Relaxed structures from a DFT study of the reaction N-H* + SiHMe(OEt)2 → N-SiHMe(OEt)* + EtOH (first ligand exchange) on β-Si3N4(0001) with 6.0 NH2 and 6.0 NH per nm²

They can include metastable forms, forms that only their symmetry keeps from distorting, and reference structures, such as a clean host or a free molecule. Many lattices were held, and may come from another functional. Learned potentials proposed many of the starting structures, and made any amorphous part.

A slab (5 C, 59 H, 69 N, 2 O and 46 Si atoms), relaxed in r2SCAN+rVV10 with the first 60 atoms held:
181
Lattice="13.1581 0 0 -6.5791 11.3953 0 0 0 27.5" pbc="T T F"
H 10.907 0.976 6
H 6.859 1.361 6
H 1.971 1.461 6
H 4.328 4.775 6
H 0.28 5.159 6
H 8.55 5.26 6
H -2.251 8.573 6
H 6.859 8.958 6
H 1.971 9.058 6
H 4.546 1.866 6.36
H -0.657 2.727 6.36
H 9.268 3.005 6.359
H -2.033 5.664 6.36
H 5.922 6.525 6.36
H 2.69 6.803 6.359
H 4.546 9.463 6.36
H -0.657 10.323 6.36
H -3.89 10.602 6.359
N 8.772 0 7.197
Si 10.487 0.212 7.197
Si 7.731 1.378 7.197
Si 1.52 2.207 7.197
N -0.203 2.392 7.197
N 4.609 2.426 7.197
N 8.752 2.779 7.197
N 2.193 3.798 7.197
Si 3.908 4.011 7.197
Si 1.152 5.177 7.197
Si 8.099 6.006 7.197
N -1.97 6.225 7.197
N 6.376 6.19 7.197
N 2.173 6.577 7.197
N -4.386 7.597 7.197
Si -2.672 7.809 7.197
Si 7.731 8.975 7.197
Si 1.52 9.804 7.197
N -0.203 9.989 7.197
N 4.609 10.023 7.197
N -4.406 10.375 7.197
N 4.386 0 8.649
N 10.985 1.02 8.649
N 1.97 1.372 8.649
N 6.782 1.406 8.649
Si 5.059 1.591 8.649
Si -1.152 2.42 8.649
Si 9.251 3.586 8.649
N -2.193 3.798 8.649
N 4.406 4.818 8.649
N 0.203 5.205 8.649
N 8.549 5.171 8.649
Si -1.52 5.39 8.649
Si 5.427 6.218 8.649
Si 2.672 7.384 8.649
N 4.386 7.597 8.649
N -2.173 8.617 8.649
N 1.97 8.969 8.649
N 6.782 9.003 8.649
Si 5.059 9.188 8.649
Si -1.152 10.017 8.649
Si -3.908 11.183 8.649
N 8.772 -0.001 10.13
Si 10.493 0.199 10.1
Si 7.738 1.389 10.101
Si 1.506 2.208 10.102
N -0.219 2.392 10.094
N 4.616 2.413 10.094
N 8.759 2.792 10.094
N 2.193 3.799 10.132
Si 3.914 3.999 10.102
Si 1.159 5.189 10.102
Si 8.085 6.007 10.101
N -1.962 6.211 10.095
N 6.36 6.191 10.095
N 2.181 6.59 10.094
N -4.386 7.597 10.134
Si -2.664 7.798 10.101
Si 7.737 8.988 10.102
Si 1.506 9.804 10.103
N -0.219 9.989 10.094
N 4.618 10.009 10.095
N -4.399 10.389 10.094
N 4.386 0 11.646
N 10.991 1 11.551
N 1.954 1.376 11.555
N 6.793 1.421 11.553
Si 5.075 1.587 11.555
Si -1.163 2.405 11.556
Si 9.245 3.6 11.555
N 10.964 3.796 11.648
N 4.414 4.8 11.556
N 0.214 5.218 11.557
N 8.531 5.174 11.555
Si -1.505 5.383 11.556
Si 5.415 6.208 11.556
Si 2.667 7.401 11.556
N 4.386 7.598 11.648
N -2.166 8.6 11.556
N 1.95 8.972 11.557
N 6.795 9.019 11.557
Si 5.074 9.186 11.558
Si -1.161 10.007 11.556
Si -3.911 11.198 11.555
N -0.153 2.42 12.933
N 4.561 2.449 12.937
N 8.753 2.727 12.939
N -2.021 6.248 12.937
N 6.422 6.224 12.938
N 2.182 6.514 12.934
N -0.158 10.024 12.939
N 4.564 10.051 12.941
N -4.401 10.322 12.938
Si 10.476 0.229 13.017
Si 7.721 1.362 13.017
Si 1.539 2.208 13.017
Si 3.899 4.023 13.018
Si 1.146 5.158 13.017
Si 8.115 6.011 13.014
Si -2.682 7.824 13.015
Si 7.725 8.962 13.018
Si 1.539 9.807 13.024
N 8.772 0.003 13.173
N 2.195 3.797 13.185
N -4.386 7.598 13.183
H 4.139 1.816 13.617
H 9.531 2.654 13.598
H -0.499 3.088 13.623
H -2.447 5.616 13.617
H 2.945 6.461 13.61
H 6.085 6.909 13.616
H 4.127 9.421 13.617
H -3.641 10.273 13.618
H -0.488 10.718 13.613
N 10.91 1.145 14.406
N 6.729 1.289 14.43
N 2.1 1.374 14.424
N 4.344 4.926 14.424
N 0.141 5.097 14.426
N 8.675 5.17 14.421
N -2.234 8.724 14.423
N 6.721 8.897 14.426
N 2.095 8.963 14.419
H 1.788 0.42 14.55
H 8.375 4.207 14.512
H 5.324 5.139 14.547
H -0.529 5.847 14.535
H 1.82 7.992 14.493
H -1.249 8.935 14.527
H 6.047 9.642 14.538
H 11.883 1.332 14.596
H 6.053 2.032 14.551
H 10.356 0.993 15.239
H 7.278 1.134 15.27
H 2.024 1.907 15.281
H 3.92 4.601 15.283
H 0.652 4.932 15.285
H 8.556 5.685 15.284
H -2.626 8.358 15.281
H 7.222 8.717 15.287
H 1.977 9.441 15.306
H 10.456 3.252 16.138
H 4.323 10.216 16.429
H -0.251 10.638 16.361
H 7.993 3.015 16.532
H -0.239 8.162 16.713
O 8.841 1.182 16.779
C 8.718 2.543 17.206
C 10.046 3.266 17.151
O 1.502 10.071 17.299
C 0.075 10.201 17.314
H 9.917 4.31 17.452
C -0.538 8.836 17.521
H -1.628 8.911 17.526
C 4.225 10.568 17.461
H 4.999 11.319 17.639
Si 2.536 11.262 17.73
H 10.768 2.804 17.831
H 4.407 9.718 18.125
H -0.228 10.887 18.119
H 8.298 2.57 18.221
H -0.212 8.405 18.471
H 8.857 0.298 19.133

A slab (3 C, 53 H, 69 N, 1 O and 46 Si atoms), relaxed in r2SCAN+rVV10 with the first 60 atoms held:
172
Lattice="13.1581 0 0 -6.5791 11.3953 0 0 0 27.5" pbc="T T F"
H 10.907 0.976 6
H 6.859 1.361 6
H 1.971 1.461 6
H 4.328 4.775 6
H 0.28 5.159 6
H 8.55 5.26 6
H -2.251 8.573 6
H 6.859 8.958 6
H 1.971 9.058 6
H 4.546 1.866 6.36
H -0.657 2.727 6.36
H 9.269 3.005 6.359
H -2.033 5.664 6.36
H 5.922 6.525 6.36
H 2.689 6.803 6.359
H 4.546 9.463 6.36
H -0.657 10.323 6.36
H -3.89 10.602 6.359
N 8.772 0 7.197
Si 10.487 0.212 7.197
Si 7.731 1.379 7.197
Si 1.52 2.207 7.197
N -0.203 2.392 7.197
N 4.609 2.426 7.197
N 8.752 2.779 7.197
N 2.193 3.798 7.197
Si 3.908 4.011 7.197
Si 1.152 5.177 7.197
Si 8.099 6.006 7.197
N -1.97 6.225 7.197
N 6.376 6.191 7.197
N 2.173 6.577 7.197
N -4.386 7.597 7.197
Si -2.672 7.809 7.197
Si 7.731 8.975 7.197
Si 1.52 9.804 7.197
N -0.203 9.989 7.197
N 4.609 10.023 7.197
N -4.406 10.375 7.197
N 4.386 0 8.649
N 10.985 1.02 8.649
N 1.97 1.372 8.649
N 6.783 1.406 8.649
Si 5.059 1.591 8.649
Si -1.152 2.42 8.649
Si 9.251 3.586 8.649
N -2.193 3.799 8.649
N 4.406 4.818 8.649
N 0.203 5.205 8.649
N 8.549 5.171 8.649
Si -1.52 5.389 8.649
Si 5.427 6.218 8.649
Si 2.672 7.384 8.649
N 4.386 7.597 8.649
N -2.173 8.617 8.649
N 1.97 8.969 8.649
N 6.782 9.003 8.649
Si 5.059 9.188 8.649
Si -1.152 10.017 8.649
Si -3.908 11.183 8.649
Si 10.493 0.2 10.102
Si 7.739 1.39 10.102
Si 1.505 2.208 10.101
N -0.219 2.392 10.094
N 4.618 2.414 10.094
N 8.761 2.791 10.094
N 2.193 3.799 10.131
Si 3.914 3.998 10.101
Si 1.159 5.189 10.101
Si 8.086 6.006 10.102
N -1.961 6.211 10.094
N 6.361 6.19 10.094
N 2.182 6.59 10.094
N -4.386 7.597 10.132
Si -2.664 7.797 10.101
Si 7.739 8.987 10.1
Si 1.505 9.803 10.103
N -0.218 9.989 10.092
N 4.617 10.009 10.096
N -4.4 10.39 10.093
N 2.193 11.394 10.132
N 4.384 0.004 11.639
N 10.994 0.999 11.556
N 1.95 1.377 11.555
N 6.796 1.423 11.556
Si 5.077 1.588 11.555
Si -1.162 2.407 11.557
Si 9.247 3.601 11.556
N -2.192 3.797 11.646
N 4.414 4.8 11.556
N 0.216 5.221 11.556
N 8.531 5.174 11.555
Si -1.504 5.384 11.555
Si 5.419 6.205 11.556
Si 2.669 7.4 11.554
N -2.165 8.6 11.553
N 1.946 8.969 11.562
N 6.796 9.018 11.555
Si 5.077 9.183 11.556
Si -1.167 10.01 11.55
Si -3.912 11.201 11.552
N 4.388 7.596 11.651
N -0.156 2.423 12.937
N 4.568 2.449 12.941
N 8.755 2.726 12.938
N -2.016 6.25 12.936
N 6.425 6.219 12.938
N 2.192 6.511 12.939
N -0.165 10.037 12.928
N 4.558 10.047 12.938
N -4.397 10.322 12.934
Si 10.476 0.229 13.022
Si 7.723 1.365 13.02
Si 1.537 2.207 13.019
Si 3.901 4.02 13.017
Si 1.145 5.155 13.017
Si 8.12 6.007 13.019
Si -2.678 7.824 13.016
Si 7.733 8.96 13.013
Si 1.526 9.818 13.02
N 8.772 0.002 13.172
N 2.196 3.796 13.179
N -4.382 7.596 13.178
H 4.144 1.816 13.621
H 9.514 2.675 13.62
H -0.496 3.1 13.622
H -2.44 5.617 13.617
H 2.978 6.409 13.587
H 6.09 6.902 13.619
H 4.164 9.411 13.63
H -3.636 10.273 13.613
H -0.506 10.712 13.613
H 1.801 7.936 14.266
N 10.913 1.13 14.425
N 6.734 1.285 14.435
N 2.103 1.374 14.422
N 4.336 4.933 14.42
N 0.145 5.097 14.423
N 8.683 5.177 14.424
N -2.232 8.727 14.419
N 1.972 8.933 14.429
N 6.733 8.899 14.421
H 1.799 0.418 14.549
H -0.531 5.841 14.54
H -1.25 8.934 14.54
H 6.079 9.661 14.545
H 11.892 1.345 14.556
H 6.065 2.03 14.579
H 8.381 4.222 14.562
H 5.318 5.132 14.559
H 10.483 0.797 15.279
H 7.249 1.079 15.282
H 2.032 1.903 15.282
H 3.898 4.617 15.276
H 0.645 4.916 15.285
H 8.636 5.711 15.282
H -2.647 8.4 15.282
H 7.239 8.709 15.277
H 4.275 7.7 15.445
Si 1.991 9.371 16.082
H 2.579 10.74 16.184
C 4.271 8.064 16.481
H 4.834 9.01 16.497
H -0.34 10.069 16.479
O 2.931 8.3 16.911
H -0.116 8.353 16.862
C 0.343 9.345 16.935
H 5.937 6.829 17.04
H 4.35 6.12 17.391
C 4.923 7.05 17.389
H 0.444 9.594 17.995
H 4.977 7.42 18.416

A slab (3 C, 53 H, 69 N, 1 O and 46 Si atoms), relaxed in r2SCAN+rVV10 with the first 60 atoms held:
172
Lattice="13.1581 0 0 -6.5791 11.3953 0 0 0 27.5" pbc="T T F"
H 10.907 0.976 6
H 6.859 1.361 6
H 1.971 1.461 6
H 4.328 4.775 6
H 0.28 5.159 6
H 8.55 5.26 6
H -2.251 8.573 6
H 6.859 8.958 6
H 1.971 9.058 6
H 4.546 1.866 6.36
H -0.657 2.727 6.36
H 9.269 3.005 6.359
H -2.033 5.664 6.36
H 5.922 6.525 6.36
H 2.689 6.803 6.359
H 4.546 9.463 6.36
H -0.657 10.323 6.36
H -3.89 10.602 6.359
N 8.772 0 7.197
Si 10.487 0.212 7.197
Si 7.731 1.379 7.197
Si 1.52 2.207 7.197
N -0.203 2.392 7.197
N 4.609 2.426 7.197
N 8.752 2.779 7.197
N 2.193 3.798 7.197
Si 3.908 4.011 7.197
Si 1.152 5.177 7.197
Si 8.099 6.006 7.197
N -1.97 6.225 7.197
N 6.376 6.191 7.197
N 2.173 6.577 7.197
N -4.386 7.597 7.197
Si -2.672 7.809 7.197
Si 7.731 8.975 7.197
Si 1.52 9.804 7.197
N -0.203 9.989 7.197
N 4.609 10.023 7.197
N -4.406 10.375 7.197
N 4.386 0 8.649
N 10.985 1.02 8.649
N 1.97 1.372 8.649
N 6.783 1.406 8.649
Si 5.059 1.591 8.649
Si -1.152 2.42 8.649
Si 9.251 3.586 8.649
N -2.193 3.799 8.649
N 4.406 4.818 8.649
N 0.203 5.205 8.649
N 8.549 5.171 8.649
Si -1.52 5.389 8.649
Si 5.427 6.218 8.649
Si 2.672 7.384 8.649
N 4.386 7.597 8.649
N -2.173 8.617 8.649
N 1.97 8.969 8.649
N 6.782 9.003 8.649
Si 5.059 9.188 8.649
Si -1.152 10.017 8.649
Si -3.908 11.183 8.649
Si 10.492 0.2 10.101
Si 7.739 1.388 10.101
Si 1.505 2.207 10.102
N -0.22 2.391 10.095
N 4.617 2.414 10.094
N 8.761 2.79 10.092
N 2.193 3.799 10.131
Si 3.914 3.998 10.1
Si 1.159 5.188 10.101
Si 8.086 6.007 10.101
N -1.962 6.211 10.094
N 6.361 6.191 10.094
N 2.182 6.59 10.094
N -4.385 7.597 10.131
Si -2.664 7.797 10.101
Si 7.739 8.987 10.1
Si 1.505 9.802 10.104
N -0.219 9.988 10.093
N 4.618 10.009 10.095
N -4.399 10.39 10.094
N 2.193 11.392 10.13
N 4.384 0.003 11.642
N 10.99 1 11.555
N 1.951 1.376 11.556
N 6.796 1.419 11.55
Si 5.079 1.588 11.555
Si -1.164 2.405 11.558
Si 9.244 3.6 11.554
N 10.964 3.796 11.648
N 4.41 4.803 11.554
N 0.215 5.219 11.556
N 8.533 5.174 11.553
Si -1.506 5.383 11.555
Si 5.418 6.207 11.555
Si 2.669 7.4 11.554
N -2.166 8.6 11.554
N 1.944 8.968 11.564
N 6.796 9.017 11.555
Si 5.077 9.187 11.556
Si -1.166 10.009 11.552
Si -3.912 11.2 11.555
N 4.388 7.599 11.652
N -0.157 2.415 12.94
N 4.572 2.455 12.936
N 8.742 2.729 12.934
N -2.016 6.249 12.937
N 6.425 6.218 12.936
N 2.193 6.508 12.938
N -0.166 10.031 12.933
N 4.564 10.057 12.94
N -4.402 10.322 12.937
Si 10.468 0.234 13.02
Si 7.714 1.365 13.022
Si 1.538 2.204 13.02
Si 3.9 4.02 13.014
Si 1.144 5.152 13.016
Si 8.12 6.005 13.016
Si -2.678 7.823 13.016
Si 7.73 8.958 13.014
Si 1.525 9.815 13.025
N 8.767 0 13.175
N 2.195 3.794 13.181
N -4.382 7.595 13.178
H 4.18 1.821 13.633
H 9.499 2.685 13.619
H -0.499 3.089 13.626
H -2.437 5.617 13.619
H 2.984 6.398 13.579
H 6.091 6.904 13.615
H 4.182 9.416 13.633
H -3.643 10.276 13.618
H -0.505 10.714 13.613
H 1.829 7.918 14.241
N 10.883 1.144 14.423
N 6.733 1.279 14.428
N 2.101 1.373 14.428
N 4.335 4.936 14.418
N 0.144 5.096 14.424
N 8.681 5.175 14.424
N -2.235 8.726 14.419
N 1.977 8.916 14.424
N 6.728 8.885 14.421
H 5.318 5.141 14.545
H -0.524 5.845 14.542
H -1.254 8.941 14.543
H 1.778 0.423 14.561
H 11.85 1.358 14.617
H 8.37 4.222 14.561
H 6.078 9.647 14.563
H 6.109 2.038 14.656
H 7.19 0.862 15.232
H 10.348 0.943 15.257
H 2.031 1.91 15.283
H 3.911 4.607 15.276
H 0.65 4.917 15.283
H 8.625 5.711 15.279
H -2.655 8.402 15.281
H 7.227 8.67 15.275
H 4.453 10.314 16.044
Si 2.187 9.307 16.067
H 4.524 8.566 16.3
H -1.243 10.907 16.321
O 1.422 10.729 16.443
C 3.972 9.476 16.558
H 1.579 8.225 16.901
H -0.855 9.318 17.004
C -0.863 10.392 17.207
C 0.532 10.875 17.549
H 4.066 9.642 17.636
H 7.098 0.545 17.805
H -1.548 10.577 18.04
H 0.922 10.335 18.424

A slab (3 C, 53 H, 69 N, 1 O and 46 Si atoms), relaxed in r2SCAN+rVV10 with the first 60 atoms held:
172
Lattice="13.1581 0 0 -6.5791 11.3953 0 0 0 27.5" pbc="T T F"
H 10.907 0.976 6
H 6.859 1.361 6
H 1.971 1.461 6
H 4.328 4.775 6
H 0.28 5.159 6
H 8.55 5.26 6
H -2.251 8.573 6
H 6.859 8.958 6
H 1.971 9.058 6
H 4.546 1.866 6.36
H -0.657 2.727 6.36
H 9.269 3.005 6.359
H -2.033 5.664 6.36
H 5.922 6.525 6.36
H 2.689 6.803 6.359
H 4.546 9.463 6.36
H -0.657 10.323 6.36
H -3.89 10.602 6.359
N 8.772 0 7.197
Si 10.487 0.212 7.197
Si 7.731 1.379 7.197
Si 1.52 2.207 7.197
N -0.203 2.392 7.197
N 4.609 2.426 7.197
N 8.752 2.779 7.197
N 2.193 3.798 7.197
Si 3.908 4.011 7.197
Si 1.152 5.177 7.197
Si 8.099 6.006 7.197
N -1.97 6.225 7.197
N 6.376 6.191 7.197
N 2.173 6.577 7.197
N -4.386 7.597 7.197
Si -2.672 7.809 7.197
Si 7.731 8.975 7.197
Si 1.52 9.804 7.197
N -0.203 9.989 7.197
N 4.609 10.023 7.197
N -4.406 10.375 7.197
N 4.386 0 8.649
N 10.985 1.02 8.649
N 1.97 1.372 8.649
N 6.783 1.406 8.649
Si 5.059 1.591 8.649
Si -1.152 2.42 8.649
Si 9.251 3.586 8.649
N -2.193 3.799 8.649
N 4.406 4.818 8.649
N 0.203 5.205 8.649
N 8.549 5.171 8.649
Si -1.52 5.389 8.649
Si 5.427 6.218 8.649
Si 2.672 7.384 8.649
N 4.386 7.597 8.649
N -2.173 8.617 8.649
N 1.97 8.969 8.649
N 6.782 9.003 8.649
Si 5.059 9.188 8.649
Si -1.152 10.017 8.649
Si -3.908 11.183 8.649
Si 10.493 0.201 10.103
Si 7.739 1.39 10.103
Si 1.505 2.208 10.101
N -0.22 2.391 10.094
N 4.619 2.414 10.094
N 8.761 2.791 10.094
N 2.193 3.799 10.131
Si 3.915 3.998 10.101
Si 1.16 5.189 10.101
Si 8.087 6.006 10.102
N -1.961 6.211 10.094
N 6.361 6.189 10.094
N 2.182 6.59 10.094
N -4.385 7.596 10.131
Si -2.664 7.797 10.101
Si 7.739 8.986 10.101
Si 1.505 9.803 10.102
N -0.219 9.99 10.091
N 4.617 10.01 10.096
N -4.4 10.39 10.093
N 2.193 11.393 10.135
Si -1.168 10.012 11.547
N 4.383 0.005 11.638
N 10.989 1.001 11.558
N 1.949 1.377 11.555
N 6.798 1.422 11.557
Si 5.079 1.588 11.556
Si -1.164 2.407 11.556
Si 9.246 3.599 11.558
N -2.193 3.798 11.647
N 4.413 4.8 11.556
N 0.217 5.221 11.556
N 8.532 5.173 11.556
Si -1.504 5.385 11.555
Si 5.42 6.205 11.556
Si 2.671 7.4 11.553
N 4.389 7.595 11.647
N -2.166 8.602 11.553
N 1.944 8.968 11.559
N 6.797 9.014 11.555
Si 5.077 9.183 11.555
Si -3.913 11.201 11.552
N -0.157 2.425 12.937
N 4.566 2.45 12.939
N 8.756 2.722 12.939
N 6.425 6.22 12.938
N -2.015 6.251 12.936
N 2.195 6.509 12.938
N -0.165 10.04 12.922
N 4.568 10.05 12.934
N -4.4 10.324 12.935
Si 10.481 0.226 13.025
Si 7.725 1.362 13.025
Si 1.536 2.207 13.018
Si 3.9 4.019 13.016
Si 1.146 5.154 13.016
Si 8.121 6.009 13.018
Si -2.676 7.826 13.016
Si 7.729 8.963 13.015
Si 1.523 9.816 13.017
N 2.196 3.795 13.182
N -4.38 7.599 13.178
N 2.196 11.392 13.188
H 4.15 1.815 13.622
H 9.514 2.672 13.623
H -0.498 3.102 13.62
H -2.441 5.619 13.617
H 2.983 6.407 13.583
H 6.091 6.907 13.616
H -3.639 10.275 13.615
H -0.506 10.715 13.609
H 4.271 9.429 13.683
H 1.794 7.913 14.254
N 10.92 1.13 14.43
N 6.727 1.285 14.429
N 2.097 1.373 14.424
N 4.337 4.932 14.421
N 0.146 5.099 14.423
N 8.684 5.176 14.422
N -2.228 8.729 14.42
N 1.93 8.914 14.424
N 6.744 8.881 14.43
H 1.788 0.417 14.548
H 11.905 1.338 14.534
H 5.319 5.144 14.541
H -0.527 5.844 14.545
H -1.246 8.942 14.541
H 6.067 2.033 14.589
H 8.382 4.22 14.553
H 6.052 9.597 14.608
H 10.542 0.732 15.282
H 7.204 1.004 15.275
H 2.02 1.903 15.283
H 3.926 4.587 15.28
H 0.64 4.9 15.283
H 8.626 5.707 15.281
H -2.645 8.398 15.281
H 7.261 8.654 15.269
Si 2.361 9.346 15.999
O 4.009 9.508 16.058
H 1.787 10.667 16.389
H 2.186 7.061 16.909
H 5.867 7.824 16.859
H 5.582 10.324 17.063
H 0.691 7.969 17.173
C 1.783 8.039 17.193
C 4.761 9.622 17.259
C 5.31 8.274 17.684
H 4.503 7.59 17.955
H 4.151 10.06 18.064
H 2.084 8.243 18.225
H 5.974 8.382 18.547

A slab (3 C, 53 H, 69 N, 1 O and 46 Si atoms), relaxed in r2SCAN+rVV10 with the first 60 atoms held:
172
Lattice="13.1581 0 0 -6.5791 11.3953 0 0 0 27.5" pbc="T T F"
H 10.907 0.976 6
H 6.859 1.361 6
H 1.971 1.461 6
H 4.328 4.775 6
H 0.28 5.159 6
H 8.55 5.26 6
H -2.251 8.573 6
H 6.859 8.958 6
H 1.971 9.058 6
H 4.546 1.866 6.36
H -0.657 2.727 6.36
H 9.268 3.005 6.359
H -2.033 5.664 6.36
H 5.922 6.525 6.36
H 2.69 6.803 6.359
H 4.546 9.463 6.36
H -0.657 10.323 6.36
H -3.89 10.602 6.359
N 8.772 0 7.197
Si 10.487 0.212 7.197
Si 7.731 1.378 7.197
Si 1.52 2.207 7.197
N -0.203 2.392 7.197
N 4.609 2.426 7.197
N 8.752 2.779 7.197
N 2.193 3.798 7.197
Si 3.908 4.011 7.197
Si 1.152 5.177 7.197
Si 8.099 6.006 7.197
N -1.97 6.225 7.197
N 6.376 6.19 7.197
N 2.173 6.577 7.197
N -4.386 7.597 7.197
Si -2.672 7.809 7.197
Si 7.731 8.975 7.197
Si 1.52 9.804 7.197
N -0.203 9.989 7.197
N 4.609 10.023 7.197
N -4.406 10.375 7.197
N 4.386 0 8.649
N 10.985 1.02 8.649
N 1.97 1.372 8.649
N 6.782 1.406 8.649
Si 5.059 1.591 8.649
Si -1.152 2.42 8.649
Si 9.251 3.586 8.649
N -2.193 3.798 8.649
N 4.406 4.818 8.649
N 0.203 5.205 8.649
N 8.549 5.171 8.649
Si -1.52 5.39 8.649
Si 5.427 6.218 8.649
Si 2.672 7.384 8.649
N 4.386 7.597 8.649
N -2.173 8.617 8.649
N 1.97 8.969 8.649
N 6.782 9.003 8.649
Si 5.059 9.188 8.649
Si -1.152 10.017 8.649
Si -3.908 11.183 8.649
Si 10.492 0.201 10.101
Si 7.738 1.389 10.103
Si 1.505 2.208 10.102
N -0.219 2.392 10.094
N 4.618 2.413 10.096
N 8.76 2.791 10.094
N 2.193 3.799 10.132
Si 3.914 3.998 10.102
Si 1.159 5.189 10.102
Si 8.085 6.006 10.102
N -1.962 6.212 10.094
N 6.36 6.191 10.094
N 2.182 6.59 10.094
N -4.386 7.597 10.132
Si -2.665 7.797 10.101
Si 7.739 8.987 10.101
Si 1.505 9.804 10.102
N -0.22 9.989 10.093
N 4.617 10.01 10.095
N -4.4 10.39 10.094
N 2.193 11.393 10.132
N 4.384 0.003 11.645
N 10.991 1.002 11.554
N 1.952 1.376 11.555
N 6.798 1.418 11.558
Si 5.08 1.587 11.558
Si -1.164 2.408 11.555
Si 9.244 3.6 11.557
N 10.964 3.798 11.647
N 4.411 4.802 11.556
N 0.215 5.222 11.556
N 8.53 5.174 11.556
Si -1.506 5.385 11.556
Si 5.417 6.207 11.555
Si 2.669 7.4 11.553
N 4.387 7.598 11.649
N -2.168 8.601 11.555
N 1.947 8.969 11.558
N 6.795 9.016 11.555
Si 5.076 9.186 11.554
Si -1.166 10.009 11.553
Si -3.912 11.199 11.555
N -0.154 2.426 12.934
N 4.572 2.453 12.94
N 8.75 2.726 12.939
N 6.421 6.219 12.938
N -2.02 6.25 12.937
N 2.192 6.511 12.938
N -0.162 10.029 12.932
N 4.564 10.056 12.935
N -4.405 10.322 12.937
Si 10.476 0.235 13.021
Si 7.721 1.364 13.028
Si 1.539 2.208 13.018
Si 3.902 4.021 13.017
Si 1.146 5.155 13.016
Si 8.115 6.006 13.019
Si -2.685 7.823 13.015
Si 7.723 8.961 13.018
Si 1.529 9.814 13.017
N 2.197 3.796 13.181
N 8.769 7.597 13.181
N 2.195 11.394 13.184
H 4.169 1.82 13.631
H 9.509 2.676 13.621
H -0.496 3.102 13.618
H -2.445 5.617 13.616
H 2.978 6.412 13.586
H 6.083 6.9 13.619
H 4.2 9.418 13.639
H -3.646 10.275 13.619
H -0.497 10.717 13.609
H 1.815 7.929 14.301
N 10.914 1.155 14.412
N 6.739 1.277 14.44
N 2.098 1.375 14.426
N 4.336 4.932 14.424
N 0.146 5.098 14.423
N 8.678 5.175 14.425
N -2.237 8.728 14.417
N 1.978 8.929 14.428
N 6.72 8.894 14.428
H 11.894 1.364 14.542
H -0.529 5.841 14.546
H -1.253 8.938 14.526
H 1.783 0.422 14.553
H 6.098 2.032 14.636
H 8.377 4.219 14.559
H 5.32 5.131 14.555
H 6.082 9.664 14.581
H 10.483 0.837 15.271
H 7.217 0.936 15.267
H 2.019 1.908 15.282
H 3.913 4.591 15.278
H 0.639 4.894 15.282
H 8.62 5.708 15.283
H -2.643 8.391 15.281
H 7.22 8.663 15.276
Si 2.309 9.457 16.013
H 3.57 10.237 16.085
H -0.798 10.706 16.191
O 1.21 10.545 16.603
H 3.205 7.277 16.713
H -0.288 9.094 16.708
C -0.139 10.17 16.887
H 1.483 7.376 17.09
C 2.421 7.942 17.091
H 2.662 8.197 18.127
C -0.478 10.514 18.32
H 6.251 0.186 18.498
H -1.522 10.27 18.539
H 0.161 9.959 19.011
